First-principles data

Task: estimate the r2SCAN meta-GGA result for LaIr4Sn6 (I-42m).
Answer: interband ε2 at 0.5 eV 11, interband ε2 at 0.75 eV 12, interband ε2 at 1 eV 15, interband ε2 at 1.25 eV 9.4, interband ε2 at 1.5 eV 7.9 and interband ε2 at 2 eV 12

Task: estimate the r²SCAN+rVV10 shifted to the HSE06 gap result for Tl2Pb2US6 (C2/m).
Answer: theoretical absorption onset relative to the band gap 0.44 eV, energy at which direct absorption first reaches 10 per micrometre 2.76 eV, direct-transition absorption coefficient α(589 nm) 0.00 per μm and ideal solar cell efficiency for a 0.5 μm thick absorber with direct absorption only 11.1 %

Task: estimate the r²SCAN+rVV10 shifted to the HSE06 gap result for Cs2MgPo2 (Ibam).
Answer: zero-frequency electronic refractive index 2.19, electronic dielectric constant 4.80, RI at 589 nm 2.38, static electronic birefringence 0.061, optical anisotropy Δn (589 nm) 0.084 and energy at which direct absorption first reaches 1 per micrometre 2.62 eV

Task: estimate the r²SCAN+rVV10 result for C15H14O2 (P-1).
Answer: band gap pressure coefficient -65.5 meV/GPa, theoretical hydrostatic deformation potential of the gap (dE_g/dlnV) 0.75 eV, theoretical logarithmic volume derivative of the minimum direct bandgap 0.75 eV and bulk modulus of elasticity 11.4 GPa